Compound  Space group  System  Functional  Mean nearest-neighbor separation [angstrom]  avg. NN distance at the Rh site (12 neighbors) [angstrom]
RhCo$_3$  P$\bar{6}$m2  using the FeCo$_3$ cell parameters  GGA-PBEsol  2.417  2.504